Simulation summary

According to r²SCAN+U, LaCoTeO₆ (P312, #149) has a mean Bader charge (La) of 2.32 e, a mean Bader charge (Co) of 1.54 e, a mean Bader charge (Te) of 3.41 e and a mean Bader charge (O) of -1.21 e. According to hybrid DFT (HSE06), K₂ZnCl₂F₂ (I4/mmm, #139) has a computed least direct gap of 6.12 eV and a computed band gap with spin-orbit coupling of 6.03 eV.